Relaxed structures from a DFT study of B substituting for Si at the coincidence interface of B20 CoSi(001) with N-terminated TiN(111)

They can include metastable forms and reference structures, such as a clean host or a free molecule. Learned potentials proposed many of the starting structures, and made any amorphous part.

A periodic cell (BCo72N60Si71Ti45), relaxed in r2SCAN with the first 54 atoms held:
249
Lattice="8.7644 0 0 -4.3822 13.1466 0 0.7467 -0.1852 22.2947" pbc="T T T"
Ti 0.09 1.75 17.892
Ti 5.977 6.956 17.897
Ti 0.124 12.297 17.925
Ti 6.015 1.684 18.019
Ti 1.597 4.384 18.033
Ti 4.493 4.379 17.973
Ti 3.064 6.923 18.027
Ti 3.074 1.722 18.06
Ti 7.395 4.309 18.058
Ti 0.034 7.047 18.051
Ti 1.582 9.596 18.06
Ti 4.477 9.56 18.067
Ti -1.312 9.662 18.142
Ti -2.784 12.291 18.069
Ti 3.059 12.15 18.187
N 5.948 5.239 18.941
N 3.077 0.031 19.008
N 5.958 -0.015 18.958
N 1.532 2.603 18.969
N 4.574 2.638 19.04
N 7.462 2.602 19.043
N 3.011 5.203 19.038
N 0.084 5.272 19.012
N 8.906 0.105 19.114
N 4.559 7.703 19.064
N -1.406 7.953 19.092
N 0.186 10.664 19.104
N 1.567 7.877 19.211
N 3.033 10.432 19.178
N -2.846 10.471 19.238
Co 2.188 0.262 20.638
Si 5.327 7.133 20.629
Co -2.133 9.058 20.647
Co 2.132 9.245 20.639
Co 6.234 0.248 20.744
Si 5.294 2.733 20.652
Si 1.304 2.799 20.677
Si 0.887 11.247 20.675
Si -0.209 4.94 20.756
Co 2.172 4.979 20.778
Co 6.237 5.01 20.767
Si 1.281 7.085 20.806
Si -3.098 11.272 20.809
Si 8.546 0.301 20.894
Co 7.627 2.656 21.034
Co 3.392 11.308 21.538
Si 4.17 0.264 21.617
Si -0.113 9.065 21.648
Si 4.188 4.735 21.657
Co -0.956 6.961 21.7
Si 4.215 9.076 21.666
Co 3.294 2.582 21.787
Co 3.347 6.999 21.851
Co -1.056 11.274 21.852
Co 0.265 1.772 0.309
Co 4.808 1.875 0.522
Si 1.216 4.102 0.649
Si 5.742 4.081 0.551
Co 0.399 6.206 0.644
Co 4.799 10.551 0.637
Si 1.302 12.821 0.621
Si -3.155 12.87 0.644
Co 4.804 6.247 0.689
Si 5.679 8.432 0.687
Si 1.271 8.492 0.732
Co 0.439 10.61 0.65
Si 7 1.874 1.3
Si 2.653 1.85 1.495
Si -1.714 6.21 1.47
Si 2.642 10.675 1.483
Co 3.518 12.784 1.541
Co -0.867 3.964 1.559
Co 3.561 4.004 1.56
Si 2.662 6.246 1.569
Co -0.846 8.387 1.589
Co 3.54 8.42 1.612
Si -1.712 10.619 1.585
Co -0.847 12.786 1.569
Co 1.305 0.556 2.809
Co 5.706 0.562 2.785
Si 0.431 2.663 2.834
Si 4.855 2.672 2.83
Co 1.31 4.913 2.822
Co 5.712 4.91 2.803
Si 0.452 7.066 2.898
Si 4.848 7.064 2.896
Co 1.318 9.336 2.864
Co 5.695 9.316 2.866
Si 0.458 11.472 2.9
Si 4.824 11.461 2.885
Si 3.462 0.493 3.699
Si 7.821 0.507 3.663
Co 2.578 2.719 3.717
Co 6.962 2.719 3.724
Si -0.925 4.871 3.678
Si 3.465 4.869 3.688
Si -0.922 9.263 3.736
Si 3.444 9.28 3.738
Co -1.793 7.122 3.756
Co 2.582 7.13 3.766
Co -1.792 11.506 3.778
Co 2.589 11.515 3.756
Co 0.389 1.808 4.995
Co 4.784 1.805 5.006
Si 5.639 4.044 5.038
Si 1.258 4.059 5.034
Co 0.387 6.21 5.03
Co 4.761 6.205 5.022
Si 1.257 8.463 5.113
Si 5.635 8.454 5.095
Co 0.384 10.605 5.052
Co 4.753 10.599 5.055
Si -3.128 12.816 5.069
Si 1.255 12.813 5.103
Si 2.644 1.846 5.865
Si 7.006 1.853 5.881
Co -0.893 4.009 5.903
Co 3.5 3.988 5.905
Si -1.748 6.262 5.88
Si 2.624 6.274 5.894
Si -1.732 10.647 5.949
Si 2.602 10.653 5.948
Co 3.478 12.764 5.95
Co -0.883 8.418 5.973
Co 3.468 8.43 5.994
Co -0.862 12.754 5.988
Co 1.333 0.532 7.181
Co 5.693 0.537 7.24
Si 0.457 2.699 7.166
Co 1.318 4.937 7.172
Co 5.685 4.914 7.159
Si 4.802 7.096 7.223
Co 5.707 9.327 7.221
Co 1.274 9.376 7.25
Si 4.81 2.641 7.289
Si 0.427 7.106 7.3
Si 4.805 11.464 7.26
Si 0.412 11.457 7.54
Si 3.423 4.831 8.036
Si 7.779 0.425 8.117
Si 3.488 0.517 8.138
Co 2.607 2.705 8.103
Co 6.953 2.765 8.127
Si -0.942 4.879 8.062
Co -1.832 7.071 8.088
Co 2.513 7.142 8.185
Si -0.916 9.236 8.204
Co -1.808 11.472 8.225
Si 3.254 9.259 8.292
Co 2.438 11.541 8.561
Co 0.355 1.859 9.18
Co 4.712 6.147 9.228
Co 0.403 6.145 9.348
Co 4.687 10.58 9.279
Si 1.284 4.054 9.387
Si 5.62 4.066 9.38
Si 5.509 8.406 9.432
Si -3.152 12.901 9.418
Co 4.82 1.834 9.589
Co 0.103 10.462 9.97
Si 1.115 8.229 10.136
Si 1.212 12.775 10.144
Si 7.095 1.846 10.235
Si 2.629 6.018 10.26
Co -1.172 8.105 10.27
Co -1.1 12.889 10.286
Si 2.305 1.878 10.353
Co 3.532 3.894 10.386
Co -0.722 4.055 10.397
Si 6.744 5.992 10.394
Co 3.509 8.104 10.409
Si -2.112 10.393 10.384
Co 3.651 12.844 10.399
B 3.296 10.774 10.593
N 7.384 2.64 11.804
N 4.505 2.673 11.814
N 3.027 5.22 11.826
N 1.668 7.901 11.844
N 1.643 2.463 11.928
N 0.06 5.168 11.941
N 0.194 10.513 11.948
N 3.034 10.479 11.94
N 1.621 13.008 11.908
N 8.933 -0.04 12.033
N 6.025 5.419 11.968
N 4.512 7.938 12.013
N -2.729 10.495 12.025
N 3.046 -0.017 12.077
N -1.319 7.871 12.101
Ti 4.532 0.957 12.835
Ti 0.157 3.475 12.88
Ti 0.139 8.813 12.918
Ti 7.454 0.833 12.962
Ti 3.052 3.496 12.983
Ti 5.939 3.554 12.975
Ti 1.533 6.077 12.996
Ti 4.531 6.205 12.969
Ti 3.059 8.743 13.049
Ti -1.259 11.418 12.996
Ti 4.545 11.419 12.996
Ti 1.593 0.823 13.106
Ti -1.295 6.161 13.124
Ti 5.981 8.747 13.05
Ti 1.583 11.354 13.094
N 5.966 1.751 14.211
N 1.576 4.34 14.237
N 4.504 4.397 14.228
N 0.111 1.727 14.279
N 3.083 1.742 14.272
N 7.438 4.346 14.258
N 0.162 7.001 14.304
N 3.027 6.994 14.266
N 5.961 7.02 14.316
N -1.301 9.638 14.331
N 1.593 9.619 14.325
N 4.515 9.64 14.33
N -2.788 12.224 14.332
N 3.068 12.246 14.291
N 0.146 12.251 14.317
Ti 7.427 2.641 15.438
Ti 3.069 -0.008 15.498
Ti 5.993 0.018 15.472
Ti 1.591 2.622 15.48
Ti 4.521 2.608 15.466
Ti 0.128 5.212 15.524
Ti 3.056 5.255 15.451
Ti 5.955 5.258 15.479
Ti -1.301 7.9 15.525
Ti 1.584 7.879 15.523
Ti 4.485 7.869 15.536
Ti 0.142 10.483 15.543
Ti 8.876 -0.058 15.557
Ti -2.783 10.497 15.56
Ti 3.071 10.5 15.576
N 1.602 0.86 16.724
N 4.514 0.9 16.705
N 7.429 0.862 16.691
N 0.115 3.497 16.684
N 3.04 3.49 16.696
N 5.976 3.49 16.673
N -1.316 6.127 16.705
N 1.567 6.123 16.73
N 4.485 6.101 16.707
N 1.619 11.385 16.744
N 3.039 8.727 16.794
N 0.117 8.778 16.792
N 5.976 8.772 16.757
N -1.344 11.385 16.756
N 4.511 11.363 16.814

A periodic cell (BCo72N60Si71Ti45), relaxed in r2SCAN with the first 54 atoms held:
249
Lattice="8.7644 0 0 -4.3822 13.1466 0 0.7467 -0.1852 22.2947" pbc="T T T"
Ti 0.09 1.75 17.892
Ti 5.977 6.956 17.897
Ti 0.124 12.297 17.925
Ti 6.015 1.684 18.019
Ti 1.597 4.384 18.033
Ti 4.493 4.379 17.973
Ti 3.064 6.923 18.027
Ti 3.074 1.722 18.06
Ti 7.395 4.309 18.058
Ti 0.034 7.047 18.051
Ti 1.582 9.596 18.06
Ti 4.477 9.56 18.067
Ti -1.312 9.662 18.142
Ti -2.784 12.291 18.069
Ti 3.059 12.15 18.187
N 5.948 5.239 18.941
N 3.077 0.031 19.008
N 5.958 -0.015 18.958
N 1.532 2.603 18.969
N 4.574 2.638 19.04
N 7.462 2.602 19.043
N 3.011 5.203 19.038
N 0.084 5.272 19.012
N 8.906 0.105 19.114
N 4.559 7.703 19.064
N -1.406 7.953 19.092
N 0.186 10.664 19.104
N 1.567 7.877 19.211
N 3.033 10.432 19.178
N -2.846 10.471 19.238
Co 2.188 0.262 20.638
Si 5.327 7.133 20.629
Co -2.133 9.058 20.647
Co 2.132 9.245 20.639
Co 6.234 0.248 20.744
Si 5.294 2.733 20.652
Si 1.304 2.799 20.677
Si 0.887 11.247 20.675
Si -0.209 4.94 20.756
Co 2.172 4.979 20.778
Co 6.237 5.01 20.767
Si 1.281 7.085 20.806
Si -3.098 11.272 20.809
Si 8.546 0.301 20.894
Co 7.627 2.656 21.034
Co 3.392 11.308 21.538
Si 4.17 0.264 21.617
Si -0.113 9.065 21.648
Si 4.188 4.735 21.657
Co -0.956 6.961 21.7
Si 4.215 9.076 21.666
Co 3.294 2.582 21.787
Co 3.347 6.999 21.851
Co -1.056 11.274 21.852
Co 0.264 1.77 0.308
Co 4.806 1.873 0.522
Si 5.738 4.078 0.549
Si 1.214 4.1 0.647
Co 0.397 6.203 0.64
Co 4.798 10.55 0.635
Co 0.437 10.609 0.649
Si 1.3 12.82 0.619
Si -3.157 12.869 0.642
Co 4.802 6.245 0.686
Si 5.678 8.43 0.683
Si 1.27 8.49 0.728
Si 6.998 1.87 1.299
Si 2.648 1.848 1.494
Si -1.716 6.204 1.466
Si 2.64 10.672 1.48
Co 3.516 12.781 1.538
Co -0.87 3.959 1.554
Co 3.557 4.001 1.557
Si 2.659 6.241 1.566
Co -0.847 8.383 1.585
Co 3.539 8.416 1.607
Si -1.714 10.616 1.583
Co -0.85 12.784 1.567
Co 1.299 0.553 2.808
Co 5.701 0.558 2.783
Si 0.426 2.66 2.833
Si 4.848 2.667 2.828
Co 1.306 4.907 2.82
Co 5.707 4.902 2.799
Si 0.448 7.059 2.893
Si 4.843 7.056 2.89
Co 1.314 9.331 2.86
Co 5.692 9.31 2.86
Si 0.454 11.468 2.895
Si 4.822 11.457 2.882
Si 3.454 0.489 3.695
Si 7.817 0.501 3.661
Co 2.572 2.714 3.718
Co 6.956 2.711 3.72
Si -0.929 4.863 3.672
Si 3.457 4.859 3.687
Co -1.796 7.112 3.746
Si -0.926 9.256 3.73
Si 3.442 9.275 3.725
Co 2.577 7.119 3.76
Co -1.797 11.501 3.774
Co 2.586 11.509 3.752
Co 0.381 1.804 4.995
Co 4.771 1.8 5.003
Si 5.624 4.031 5.033
Si 1.252 4.053 5.038
Co 0.38 6.205 5.023
Co 4.753 6.19 5.013
Co 0.377 10.599 5.046
Co 4.75 10.593 5.049
Si 5.636 8.44 5.079
Si 1.248 8.45 5.096
Si -3.136 12.812 5.067
Si 1.247 12.81 5.091
Si 2.63 1.842 5.869
Si 6.997 1.844 5.874
Co -0.899 3.996 5.892
Co 3.485 3.986 5.919
Si -1.756 6.252 5.868
Si 2.613 6.252 5.896
Si -1.741 10.637 5.94
Si 2.601 10.647 5.93
Co 3.474 12.756 5.948
Co -0.883 8.405 5.969
Co 3.467 8.395 5.954
Co -0.879 12.75 5.978
Co 5.677 4.898 7.145
Co 1.318 0.521 7.186
Co 5.674 0.532 7.224
Si 0.45 2.697 7.176
Co 1.299 4.943 7.182
Si 4.784 7.061 7.21
Co 5.707 9.306 7.199
Co 1.291 9.357 7.225
Si 4.787 2.635 7.287
Si 0.43 7.106 7.318
Si 4.809 11.458 7.268
Si 0.398 11.444 7.465
Si -0.976 4.852 8.032
Si 7.773 0.437 8.108
Si 3.469 0.499 8.14
Co 2.586 2.691 8.1
Co 6.942 2.744 8.116
Si 3.38 4.843 8.085
Co -1.861 7.086 8.059
Si 3.361 9.172 8.136
Co 2.507 7.096 8.232
Si -0.881 9.236 8.195
Co -1.803 11.436 8.238
Co 2.43 11.545 8.446
Co 0.349 1.849 9.185
Co 4.76 6.106 9.229
Co 0.241 6.115 9.317
Co 4.683 10.527 9.261
Si 5.625 4.042 9.371
Si 1.314 4.12 9.405
Si 5.568 8.389 9.415
Si -3.183 12.868 9.434
Co 4.807 1.828 9.584
Co 0.327 10.448 9.98
Si 1.202 12.811 10.133
Si 7.089 1.847 10.233
Co -1.113 8.146 10.25
Si 1.215 8.093 10.156
Si 2.303 1.889 10.341
Co 3.519 3.905 10.316
Co -1.105 12.869 10.285
Co -0.706 4.032 10.43
Si 6.768 6.006 10.38
Co 3.592 8.03 10.373
Si 2.714 10.324 10.372
Si -2.047 10.388 10.369
Co 3.601 12.86 10.418
B 3.425 6.027 10.626
N 7.395 2.641 11.802
N 4.517 2.684 11.812
N 3.088 5.27 11.764
N 1.648 2.467 11.924
N 0.095 5.174 11.917
N 1.625 7.85 11.908
N 1.628 13.008 11.903
N 8.927 -0.053 12.022
N 6.051 5.43 11.965
N 4.519 7.947 12.032
N -2.731 10.496 11.99
N 0.182 10.527 11.973
N 3.048 -0.015 12.076
N -1.323 7.881 12.086
N 3.004 10.501 12.067
Ti 4.532 0.966 12.832
Ti 0.177 3.472 12.884
Ti 0.138 8.809 12.915
Ti 7.453 0.841 12.956
Ti 3.073 3.498 12.966
Ti 5.951 3.569 12.957
Ti 1.528 6.09 12.957
Ti 4.574 6.207 13.037
Ti 3.072 8.732 13.039
Ti -1.271 11.423 12.998
Ti 4.54 11.404 12.987
Ti 1.592 0.821 13.098
Ti -1.285 6.17 13.122
Ti 5.986 8.754 13.066
Ti 1.573 11.372 13.143
N 5.972 1.754 14.21
N 1.593 4.348 14.223
N 4.514 4.398 14.226
N 0.117 1.731 14.274
N 3.088 1.752 14.259
N 7.45 4.35 14.252
N 0.168 7.003 14.305
N 3.032 6.997 14.278
N 5.977 7.027 14.324
N -1.306 9.645 14.336
N 4.512 9.64 14.336
N -2.793 12.228 14.329
N 0.137 12.258 14.33
N 3.068 12.256 14.303
N 1.58 9.617 14.351
Ti 7.434 2.647 15.436
Ti 3.068 -0.001 15.499
Ti 5.991 0.024 15.482
Ti 1.598 2.622 15.475
Ti 4.529 2.623 15.454
Ti 0.142 5.213 15.517
Ti 3.06 5.252 15.452
Ti 5.967 5.261 15.483
Ti -1.304 7.9 15.524
Ti 1.59 7.878 15.523
Ti 4.495 7.879 15.548
Ti 8.876 -0.051 15.556
Ti -2.787 10.505 15.564
Ti 0.124 10.488 15.557
Ti 3.069 10.499 15.585
N 1.601 0.865 16.725
N 4.513 0.908 16.704
N 7.43 0.867 16.69
N 0.119 3.499 16.681
N 3.042 3.492 16.693
N 5.98 3.491 16.673
N -1.31 6.127 16.706
N 1.572 6.123 16.729
N 4.487 6.101 16.707
N 1.617 11.388 16.747
N 3.039 8.727 16.798
N 0.12 8.778 16.793
N 5.979 8.774 16.761
N -1.347 11.39 16.76
N 4.509 11.367 16.816

A periodic cell (BCo72N60Si71Ti45), relaxed in r2SCAN with the first 54 atoms held:
249
Lattice="8.7644 0 0 -4.3822 13.1466 0 0.7467 -0.1852 22.2947" pbc="T T T"
Ti 0.09 1.75 17.892
Ti 5.977 6.956 17.897
Ti 0.124 12.297 17.925
Ti 6.015 1.684 18.019
Ti 1.597 4.384 18.033
Ti 4.493 4.379 17.973
Ti 3.064 6.923 18.027
Ti 3.074 1.722 18.06
Ti 7.395 4.309 18.058
Ti 0.034 7.047 18.051
Ti 1.582 9.596 18.06
Ti 4.477 9.56 18.067
Ti -1.312 9.662 18.142
Ti -2.784 12.291 18.069
Ti 3.059 12.15 18.187
N 5.948 5.239 18.941
N 3.077 0.031 19.008
N 5.958 -0.015 18.958
N 1.532 2.603 18.969
N 4.574 2.638 19.04
N 7.462 2.602 19.043
N 3.011 5.203 19.038
N 0.084 5.272 19.012
N 8.906 0.105 19.114
N 4.559 7.703 19.064
N -1.406 7.953 19.092
N 0.186 10.664 19.104
N 1.567 7.877 19.211
N 3.033 10.432 19.178
N -2.846 10.471 19.238
Co 2.188 0.262 20.638
Si 5.327 7.133 20.629
Co -2.133 9.058 20.647
Co 2.132 9.245 20.639
Co 6.234 0.248 20.744
Si 5.294 2.733 20.652
Si 1.304 2.799 20.677
Si 0.887 11.247 20.675
Si -0.209 4.94 20.756
Co 2.172 4.979 20.778
Co 6.237 5.01 20.767
Si 1.281 7.085 20.806
Si -3.098 11.272 20.809
Si 8.546 0.301 20.894
Co 7.627 2.656 21.034
Co 3.392 11.308 21.538
Si 4.17 0.264 21.617
Si -0.113 9.065 21.648
Si 4.188 4.735 21.657
Co -0.956 6.961 21.7
Si 4.215 9.076 21.666
Co 3.294 2.582 21.787
Co 3.347 6.999 21.851
Co -1.056 11.274 21.852
Co 0.276 1.767 0.304
Co 4.827 1.872 0.515
Si 5.761 4.077 0.545
Si 1.23 4.101 0.647
Co 0.416 6.203 0.64
Co 4.813 10.548 0.632
Co 0.455 10.61 0.643
Si 1.32 12.822 0.619
Si -3.139 12.872 0.646
Co 4.824 6.243 0.68
Si 5.694 8.433 0.68
Si 1.285 8.494 0.725
Si 7.02 1.869 1.297
Si 2.679 1.846 1.492
Si -1.69 6.204 1.462
Si 2.664 10.676 1.478
Co 3.541 12.781 1.543
Co -0.843 3.953 1.557
Co 3.588 3.996 1.554
Si 2.688 6.24 1.561
Co -0.823 8.383 1.583
Co 3.565 8.415 1.605
Si -1.686 10.62 1.58
Co -0.824 12.784 1.567
Co 1.343 0.549 2.812
Co 5.743 0.555 2.786
Si 0.469 2.655 2.831
Si 4.892 2.664 2.826
Co 1.35 4.903 2.816
Co 5.754 4.898 2.795
Si 0.492 7.061 2.884
Si 4.889 7.056 2.879
Co 1.355 9.334 2.854
Co 5.735 9.312 2.853
Si 0.494 11.473 2.892
Si 4.863 11.461 2.881
Si 3.504 0.487 3.703
Si 7.864 0.5 3.668
Co 2.621 2.704 3.713
Co 7.007 2.704 3.718
Si -0.88 4.858 3.672
Si 3.51 4.856 3.677
Co -1.745 7.109 3.736
Co 2.627 7.12 3.746
Si -0.876 9.26 3.725
Si 3.49 9.283 3.716
Co -1.749 11.504 3.773
Co 2.628 11.515 3.75
Co 0.444 1.796 4.996
Co 4.84 1.792 5.005
Si 1.314 4.044 5.024
Si 5.699 4.025 5.03
Co 0.448 6.198 5.009
Co 4.832 6.184 4.994
Co 0.439 10.604 5.04
Co 4.811 10.595 5.041
Si 5.704 8.444 5.063
Si 1.315 8.458 5.087
Si -3.069 12.813 5.082
Si 1.306 12.81 5.113
Si 2.705 1.835 5.871
Si 7.065 1.845 5.886
Co -0.824 3.993 5.901
Co 3.566 3.971 5.884
Si -1.677 6.247 5.861
Si 2.699 6.248 5.86
Co 3.547 8.407 5.928
Si -1.673 10.64 5.935
Si 2.666 10.654 5.924
Co -0.814 8.405 5.953
Co -0.815 12.757 6.009
Co 3.543 12.759 5.957
Co 1.392 4.931 7.148
Co 5.775 4.882 7.144
Co 1.401 0.531 7.214
Si 0.535 2.687 7.176
Si 4.891 7.057 7.181
Co 5.782 9.292 7.185
Co 1.368 9.362 7.22
Co 5.76 0.528 7.258
Si 4.875 2.617 7.295
Si 0.522 7.11 7.274
Si 4.885 11.464 7.27
Si 0.468 11.448 7.485
Si 3.507 4.787 8.018
Si 7.873 0.445 8.117
Co 2.691 2.658 8.076
Co 7.051 2.754 8.121
Si -0.859 4.872 8.064
Co -1.734 7.054 8.064
Co 2.635 7.101 8.103
Si 3.457 9.203 8.098
Si -0.809 9.223 8.192
Co -1.746 11.409 8.192
Si 3.536 0.479 8.261
Co 2.521 11.545 8.443
Co 0.47 1.867 9.227
Co 4.818 6.105 9.186
Si 1.395 4.114 9.309
Co 0.508 6.18 9.32
Co 4.779 10.53 9.256
Si 5.681 4.04 9.375
Si 5.667 8.383 9.378
Si -3.007 12.927 9.473
Co 4.932 1.843 9.591
Co 0.414 10.389 9.94
Si 1.32 12.833 10.105
Si 7.181 1.86 10.245
Si 2.748 6.042 10.23
Co -1.056 8.11 10.266
Co 3.657 8.132 10.26
Si 1.274 8.174 10.269
Co -0.977 12.569 10.341
Co 3.47 3.855 10.371
Co -0.61 4.063 10.384
Si 6.821 5.97 10.399
Si 2.79 10.309 10.357
Si -1.981 10.39 10.383
Co 3.727 12.863 10.382
B 1.571 2.575 10.641
N 4.461 2.67 11.753
N 7.376 2.656 11.822
N 3.005 5.248 11.827
N 0.15 10.542 11.948
N 1.602 13.012 11.907
N 2.989 -0.003 11.996
N 8.915 -0.04 12.025
N 1.546 2.534 12.02
N 0.044 5.186 11.961
N 6.016 5.419 11.955
N 1.54 7.856 12.02
N 4.471 7.932 11.996
N -2.746 10.479 11.986
N -1.357 7.892 12.089
N 2.99 10.521 12.063
Ti 4.484 0.987 12.736
Ti 7.429 0.845 12.966
Ti 0.075 3.534 12.973
Ti 3.045 3.525 12.977
Ti 5.917 3.559 12.96
Ti 1.507 6.103 13.014
Ti 4.516 6.205 12.966
Ti 3.05 8.742 13.01
Ti 0.087 8.834 12.955
Ti -1.298 11.433 13.004
Ti 4.529 11.407 12.978
Ti 1.583 0.818 13.082
Ti -1.325 6.185 13.122
Ti 5.949 8.757 13.065
Ti 1.554 11.387 13.128
N 3.065 1.748 14.243
N 5.939 1.752 14.197
N 4.482 4.405 14.218
N 0.092 1.724 14.297
N 1.562 4.349 14.263
N 7.406 4.357 14.27
N 0.129 7 14.335
N 3.012 7.001 14.288
N 5.941 7.027 14.316
N -1.335 9.647 14.339
N 4.49 9.64 14.33
N -2.811 12.234 14.322
N 0.113 12.256 14.321
N 3.05 12.257 14.3
N 1.56 9.623 14.354
Ti 4.504 2.61 15.444
Ti 3.05 0.007 15.492
Ti 5.966 0.031 15.467
Ti 1.573 2.613 15.485
Ti 7.403 2.636 15.453
Ti 0.108 5.215 15.546
Ti 3.045 5.247 15.464
Ti 5.937 5.252 15.473
Ti -1.329 7.91 15.533
Ti 1.567 7.885 15.536
Ti 4.469 7.872 15.537
Ti 8.859 -0.049 15.551
Ti -2.803 10.504 15.566
Ti 0.104 10.493 15.561
Ti 3.049 10.502 15.576
N 1.591 0.86 16.726
N 4.503 0.905 16.704
N 7.416 0.864 16.689
N 0.103 3.496 16.687
N 3.03 3.489 16.695
N 5.962 3.49 16.674
N -1.327 6.129 16.708
N 1.558 6.124 16.735
N 4.475 6.103 16.709
N 1.606 11.389 16.744
N 3.03 8.73 16.797
N 0.107 8.782 16.797
N 5.963 8.776 16.762
N -1.358 11.391 16.76
N 4.496 11.368 16.814
